DFT results

MgLa4Sr (P4/mmm) by GGA-PBEsol → K0 25 GPa
TiPt4Cu (F-43m) by MACE-MPA-0 (machine-learned potential) → min. optical phonon freq. at Γ (imag. as negative) -56.48 cm-1
Ba2Cu4Sn3Bi (P-4m2), +2% biaxial strain in the (100) plane by HISS → average volume per atom 25 Å3/atom
Mn2LaSiN (Cmcm), ε_[100] = +1.5%, uniaxial by GGA-PBEsol → average volume per atom 14 Å3/atom
PtCoRhTa (Pmmm), ε_[001] = +1%, uniaxial by DFT-LDA → theoretical E_gap 0.0 eV
Co4EuSb3 (P4/mmm) by MS-PBEl → net spin moment 1.4 Bohr magnetons per atom
MoSi7C8 (P3m1) by PET-OMat-S (machine-learned potential) → E_f -0.1 eV/atom
Mo3Ge (Pm-3m) by PBEsol+DMFT → theoretical E_gap 0.0 eV; vs expt.: Mo3Ge (A15, Pm-3n): band gap = 0 eV (a metal, no gap)
Zn4Au2Sc3 (C2/m) by PBEsol+D3(BJ)-ATM → D(E) averaged from about 0.2 eV below to about 0.2 eV above EF 0.592 states/eV per atom
C8H10 (Pbca), under biaxial strain of -1.5% in the (100) plane by HSE06+D3 → theoretical E_gap 7.0 eV
PdMg2Ba (Cmcm) by HSE06 hybrid DFT (remark: doubtful: the k-mesh, or the interpolation on it, may be too coarse) → D(E) averaged from about 0.2 eV below to about 0.2 eV above EF 0.483 states/eV per atom
Co4Fe3Si (I4/mmm) by GGA-PBEsol → a 3.897 angstrom, unit-cell parameter c 11.37 angstrom, ρ 8.301 g/cc, mean NN distance 2.398 angstrom